interstitial nitrogen at the (011) twin boundary in C54 TiSi2, most stable site, one solute atom per 1.13 nm², with a the shortest axis and c the longest | DFT-r2SCAN | shortest N–Si interatomic distance involving the solute 1.72 Å | shortest N–Ti interatomic distance involving the solute 1.91 Å | Bader charge of solute N -2.19 e | nitrogen solute atomic volume from Voronoi analysis 9.8 Å3
interstitial N at the coincidence interface of Si-terminated CoSi2(111) with Ta-terminated WC-type TaN(0001), most stable site, one solute atom per 0.86 nm², matched at 7:12 surface cells, rotated by 10.9°, TaN strained by -2.2% and -2.2% | DFT-r2SCAN (remark: an idealized interface, with no sites tried inside the TaN) | shortest N–Si interatomic distance involving the solute 1.79 Å | shortest N–Co interatomic distance involving the solute 2.02 Å | shortest N–Ta interatomic distance involving the solute 2.02 Å | Bader charge of solute N -1.84 e | nitrogen solute atomic volume from Voronoi analysis 9.9 Å3